When (SCl3)(BCl4) (R3m) is calculated with r2SCAN+rVV10, the average volume per atom is 27.1 Å^3/atom.